Simulation summary

crystal  symmetry  theory  remark  net moment [μB/atom]
Cs<sub>3</sub>AsO<sub>4</sub>  Fmm2, orthorhombic  DFT (r2SCAN)  -  0.00
CaNiGa<sub>2</sub>  Cmcm, orthorhombic  DFT (r2SCAN)  -  0.00
LaAgCdAs<sub>2</sub>  P3m1, trigonal  r2SCAN+rVV10  -  0.00
WSe<sub>2</sub>  C2/m, monoclinic  r2SCAN+rVV10  -  0.00
Cd(OH)Cl  P3m1  r2SCAN+D4  -  0.00
La<sub>2</sub>NBr<sub>3</sub>  Ibam, orthorhombic  DFT (r2SCAN)  -  0.00
MgMoO<sub>4</sub>  C2/c, monoclinic  r2SCAN+rVV10  -  0.00
TaBi<sub>2</sub>  C2/m, monoclinic  DFT (r2SCAN)  -  0.00
RhPdH<sub>2</sub>  P4/nmm, tetragonal  DFT (PBEsol)  -  0.00
HoCuSnCl<sub>6</sub>  R3, rhombohedral  DFT (r2SCAN)  4f moments left out  0.00
Cd<sub>3</sub>In  Pm-3m, cubic  DFT (r2SCAN)  -  0.00
K<sub>2</sub>SnF<sub>6</sub>  P-31c, trigonal  PBE0  -  0.00
Ca<sub>2</sub>FeH<sub>6</sub>  Fm-3m, cubic  DFT (r2SCAN)  -  0.00
CaCdSb<sub>2</sub>  P2<sub>1</sub>/m, monoclinic  r2SCAN+rVV10  -  0.00
TiGe<sub>2</sub>  Cmcm, orthorhombic  DFT (r2SCAN)  -  0.00
CaBeB  P-6m2  DFT (PBE)  -  0.00
LiCdPSe<sub>4</sub>  I-4, tetragonal  DFT (r2SCAN)  -  0.00
Cs<sub>2</sub>NiTe<sub>4</sub>  Cmcm, orthorhombic  r2SCAN+rVV10  -  0.00
Li<sub>5</sub>H  R-3m, rhombohedral  DFT (r2SCAN)  -  0.00
WCo<sub>2</sub>P<sub>3</sub>  P-6m2, hexagonal  DFT (r2SCAN)  -  0.00
MgIn<sub>2</sub>Se<sub>4</sub>  R-3m, rhombohedral  rev-vdW-DF2  -  0.00
ordered Na<sub>0.5</sub>Li<sub>2.5</sub>As  P4/mmm, tetragonal  DFT (r2SCAN)  -  0.00
NaOsO<sub>3</sub>  Pm-3m, cubic  DFT (r2SCAN)  -  0.00
Mg2Hg  P-62m  DFT (r2SCAN)  -  0.00